First-principles data

When a (11-20)-oriented surface of ordered MgCl1.5Br0.5 (P-6m2) (8.6 Å thin film) is calculated with HSE03, the electron affinity is 3.2 eV. We ran PBEsol on a slab model of the (0001) surface of alumina (thickness of about 9 Å, with substitution of the outermost Al by In) and found that its electron affinity is 2.5 eV.